rutile tantalum(IV) oxide (P4$_2$/mnm, tetragonal)
functional: vdW-DF-cx
softest optical mode frequency at q = 0 (negative if unstable): 87.76 cm^-1

Ca2FeO3 (Immm), on the lattice of Sr2FeO3
functional: PBEsol
softest optical mode frequency at q = 0 (negative if unstable): 73.33 cm^-1

IrGe2 (Pnnm)
functional: r2SCAN
softest optical mode frequency at q = 0 (negative if unstable): 65.39 cm^-1

strontium disulfide (Immm, orthorhombic), at the lattice parameters of BaS$_2$
functional: PBEsol
remark: doubtful: two programs disagree under PBEsol
softest optical mode frequency at q = 0 (negative if unstable): 61.42 cm^-1